Ba2ZnBi2 [Cmc21] by HSE => computed bandgap energy 0.29 eV